With OFR2, we obtain for cubic Ti$_{4}$Fe$_{4}$Co$_{3}$IrIn$_{4}$ in P$\bar{4}$3m (remark: doubtful: it includes the strain energy of another functional's geometry) a formation energy per atom of -0.24 eV/atom. Calculations on monoclinic PbZrO$_{3}$ in P2$_{1}$/c with hybrid DFT (HSE06) yield a formation energy per atom of -2.52 eV/atom. Calculations on hexagonal HfPdNiAl in P$\bar{6}$m2 with PET-OMat-S (machine-learned potential) yield a formation energy per atom of -0.72 eV/atom. With PET-OMat-S (machine-learned potential), we obtain for orthorhombic Ba$_{3}$Sr$_{5}$Ca$_{2}$Zn$_{2}$ in Imm2 a formation energy per atom of -0.05 eV/atom. Calculations on orthorhombic CdSn$_{2}$S$_{3}$ in Imm2 with hybrid DFT (HSE06) (remark: doubtful: it includes the strain energy of another functional's geometry) yield a formation energy per atom of -0.45 eV/atom. Calculations on hexagonal YbCuBi in P6$_{3}$mc with r2SCAN+D4 yield a formation energy per atom of -0.55 eV/atom. With BLYP, we obtain for tetragonal ZrRhCuSi$_{2}$ in I$\bar{4}$m2 (remark: doubtful: it includes the strain energy of another functional's geometry) a formation energy per atom of -0.53 eV/atom. Calculations on CoPtCu4 in P-3m1 with BEEF-vdW (remark: doubtful: it includes the strain energy of another functional's geometry) yield a formation energy per atom of 0.05 eV/atom. Calculations on rhombohedral LaPt$_{4}$CuGa$_{2}$ in R$\bar{3}$m with MACE-MPA-0 (machine-learned potential) yield a formation energy per atom of -0.73 eV/atom. Calculations on tetragonal Yb$_{2}$Pd$_{5}$Pt in I4/mmm with OFR2 yield a formation energy per atom of -0.77 eV/atom. With hybrid DFT (HSE06), we obtain for monoclinic Sr$_{2}$Pd$_{6}$Sn in C2/m a formation energy per atom of -0.72 eV/atom. Calculations on Ga5Al3Se7S in P3m1 with DFT-LDA (remark: doubtful: it includes the strain energy of another functional's geometry) yield a formation energy per atom of -0.62 eV/atom. Calculations on monoclinic Ir$_{2}$CoPtGe$_{4}$Si$_{4}$ in P2/m with DFT-LDA (remark: doubtful: it includes the strain energy of another functional's geometry) yield a formation energy per atom of -0.38 eV/atom. Calculations on rhombohedral Ca$_{3}$Ni$_{8}$In in R3m with optB88-vdW (remark: doubtful: it includes the strain energy of another functional's geometry) yield a formation energy per atom of -0.27 eV/atom. Calculations on monoclinic Na$_{2}$LaYTeS$_{3}$ in Pm with optB88-vdW (remark: doubtful: it includes the strain energy of another functional's geometry) yield a formation energy per atom of -1.93 eV/atom. Calculations on Ti3CAs in Cmcm with mBEEF (remark: doubtful: it includes the strain energy of another functional's geometry) yield a formation energy per atom of -1.00 eV/atom.